- diamond (C), substitutional Cu, charge -2, spin 1/2, about Cs symmetry, nucleus: C with 4 C at 1.53 to 1.55 Å, 3.96 Å from the atom with the most spin, mean of 2 alike: HSE06 hybrid DFT A_iso(¹³C) 24.3 MHz, ¹³C anisotropic hyperfine parameter b (A∥ = a + 2b) 2.74 MHz, Voronoi atomic spin population ρ 0.022 electrons, s-orbital spin population in the atom's PAW sphere 0.004 electrons, integrated p spin density inside the atomic PAW sphere 0.013 electrons
- 4H-SiC, complex formed by As at the Si position and H at an interstitial site, 4H polytype, charge +1, spin 1/2, on the quasi-cubic site of Si, about Cs symmetry, nucleus: C with 3 Si at 1.89 to 1.90 Å and 1 As at 1.92 Å, 1.92 Å from the atom with the most spin: HSE06 hybrid DFT (remark: this charge is never the stable one) A_iso(¹³C) 19.8 MHz, ¹³C anisotropic hyperfine parameter b (A∥ = a + 2b) 7.55 MHz, Voronoi atomic spin population ρ 0.073 electrons, s-orbital spin population in the atom's PAW sphere 0.004 electrons, integrated p spin density inside the atomic PAW sphere 0.035 electrons